We ran HSE06 on YZrF6 [Fm-3m, cubic] (remark: without LO-TO splitting) and found that its top optical phonon is 550 cm-1.

We ran r2SCAN on Al3N2P [P3m1, trigonal] and found that its energy of formation is -1.0 eV/atom.

We ran r2SCAN on wolframite-type InVO4 [P2/c, monoclinic] (-0.75% biaxial strain in the (100) plane) and found that its lattice constant a is 4.771 Å, its lattice constant b is 5.589 Å, its lattice constant c is 4.905 Å, its density is 5.838 g/cm³, its mean distance to the nearest neighbour is 1.830 Å and its shortest distance from In to its first shell of neighbours is 2.077 Å. When unstrained InVO4 (phase not stated) is measured, the density is 4.61 g/cm³ (crystalline phase).

We ran MS0 on PdIn2 [I4/mcm] (remark: doubtful) and found that its density of states within about 0.2 eV of the Fermi level is 0.356 states/eV per atom.

We ran PBEsol on Mg2ScSn [P4/mmm, tetragonal] (remark: without LO-TO splitting) and found that its top optical phonon is 270 cm-1.

When V2O5 [C2/m, monoclinic] is calculated with r2SCAN, the calculated band gap is 1.5 eV. In experiments on V2O5 (Pmmn), the band gap is 2.17 eV (n-type, bulk oxide).

When La4O [Pm-3m, cubic] is calculated with BEEF-vdW, the Poisson's ratio (Hill average) is 0.274, the longitudinal speed of sound in a polycrystal is 3.464 km/s, the transverse speed of sound in a polycrystal is 1.933 km/s and the elastic Debye temperature is 209.1 K.

When WMoRuPt [Pmmm, orthorhombic] is calculated with PBEsol+DMFT, the calculated band gap is 0.0 eV.

We ran MACE-MPA-0 (machine-learned potential) on Cd4ZnSTe4 [Cm, monoclinic] and found that its shear modulus (Hill average) is 14.43 GPa, its Young's modulus (Hill average) is 38.50 GPa, its Poisson's ratio (Hill average) is 0.334, its longitudinal speed of sound in a polycrystal is 3.291 km/s, its transverse speed of sound in a polycrystal is 1.643 km/s and its elastic Debye temperature is 171.4 K.

We ran PET-OMAD-S (machine-learned potential) on CaZn3O4 [P-43m] and found that its longitudinal speed of sound in a polycrystal is 5.758 km/s, its transverse speed of sound in a polycrystal is 2.415 km/s and its elastic Debye temperature is 346.5 K.

When TiWCrC3 [P3m1] (on the lattice of TiWTaC3) is calculated with PBEsol, the calculated band gap is 0.0 eV.

When TaIrSi [F-43m, cubic] (-2.25% biaxial strain in the (001) plane) is calculated with r2SCAN, the lowest optical phonon at the zone centre (negative if imaginary) is 203.4 cm⁻¹, the mean lattice thermal conductivity at 300 K is 48.03 W/(m K), the lattice thermal conductivity across the c axis at 300 K is 48.42 W/(m K), the lattice thermal conductivity along the c axis at 300 K is 47.25 W/(m K) and the mean lattice thermal conductivity at 300 K with a single isotope of each element is 48.71 W/(m K).

We ran r2SCAN on B3 BeTe and found that its mean lattice thermal conductivity at 300 K is 78.48 W/(m K) and its mean lattice thermal conductivity at 300 K with a single isotope of each element is 157.9 W/(m K).

When MoN2F4 [P-1, triclinic] (+1.6% uniaxial strain along [100], other dimensions held) is calculated with HISS, the largest spin moment on one atom is 1.237 μB.

When Au3VS3Se [R3m] is calculated with PBEsol, the elastic Debye temperature is 187.0 K.

We ran r2SCAN+D3(BJ) on MgSc3O [Pmmm, orthorhombic] and found that its volume is 18 Å³/atom.

When ZrTiGe [I4/mmm, tetragonal] is calculated with LDA, the energy of formation is -0.8 eV/atom.

We ran r2SCAN+rVV10 on Sn4S3O3 [Cm, monoclinic] and found that its energy of formation is -1.0 eV/atom.

We ran MACE-MPA-0 (machine-learned potential) on SrGaN [P4/nmm] and found that its bulk modulus is 53 GPa.

When Sc3S2 [R-3m, rhombohedral] (+4.5% shear strain between [11-20] and [0001]) is calculated with HSE06, the lowest optical phonon at the zone centre (negative if imaginary) is 127.0 cm⁻¹.

When Cu2CdGeTe4 [I-42m, tetragonal] (at 1 GPa) is calculated with r2SCAN, the change in volume is -1.843 %.

When InAlPSb [P21/m, monoclinic] is calculated with PET-OMat-S (machine-learned potential) (remark: without LO-TO splitting), the top optical phonon is 368 cm-1.

We ran PBEsol on TiPtCuZn [I-4m2, tetragonal] and found that its Drude plasma energy (along c) is 3.924 eV, its resistivity times mean free path, ρλ (in the basal plane) is 10.84 10⁻¹⁶ Ω m² and its resistivity times mean free path, ρλ (along c) is 10.76 10⁻¹⁶ Ω m².

We ran PBEsol on Ba2GeSiN4 [I-4, tetragonal] and found that its elastic Debye temperature is 395.1 K.